Calculated properties

Within PBEsol (partly with r2SCAN force constants) + T-matrix and Boltzmann transport, an iron atom occupying a silicon lattice site (FeSi) in 4H-silicon carbide (4H polytype, hexagonal silicon site, q = -1, 5 unpaired spins, without phonon-carrier scattering, defect density 1e20 cm⁻³, orientation-averaged) (remark: the same calculation in r2SCAN missed its lab check on dopants that give free carriers; the defect's scattering is probably a little low; leaves out scattering by the defect's spin or reorientation) is found to have a phonon thermal conductivity at 300 K with mean free paths limited to 20 nm by boundary scattering of 24.6 W m⁻¹ K⁻¹, a phonon thermal conductivity at 300 K with mean free paths limited to 100 nm by boundary scattering of 52.7 W m⁻¹ K⁻¹ and a phonon thermal conductivity at 300 K with mean free paths limited to 1000 nm by boundary scattering of 103 W m⁻¹ K⁻¹.